DFT results

Calculations on the third transition state in the aqueous cleavage of the Si-C bond of SiF3-CH2OH (a cluster model of a low-k film, as made or after a plasma) by F⁻ (3 further explicit waters, etchant at 1 mol/L, associative path; at this point: Si-C breaks and H transfer) with ωB97M-V/SMD//B3LYP-D4 yield a Si-C Wiberg bond order (bond to the leaving group) of 0.32, an intrinsic atomic orbital charge on the central Si of 1.98 e and an intrinsic atomic orbital charge on the leaving C of -0.47 e.
Calculations on SiH3CH3* → SiH2CH3* + H* on Ni/Si-terminated NiSi(111) with 8.6 preadsorbed CO per nm² (slab cell with a surface area of 1.16 nm²) with harmonic transition-state theory on rev-vdW-DF2 (remark: this method missed its lab check on clean surfaces' barriers; the surface itself rearranges; the layer rearranges into a higher form than its reference, and a lower one may exist) yield a log10 of the backward rate constant in s⁻¹ (300 °C, per site at unit coverages) of 2.7.